Compound; Functional; Remark; Result
cubic AlAs(100)/α-NdB3O6(10-1); r²SCAN+rVV10 with HSE06 band edges; 4f levels left out; "valence offset (film less substrate) 3.92 eV; conduction offset (film less substrate) -1.54 eV"
B27-TiB(001) on orthorhombic PbBr2(101); r²SCAN+rVV10 with HSE06 band edges; this method failed a lab check: a barrier's change between two metals on one substrate; hole barrier 3.01 eV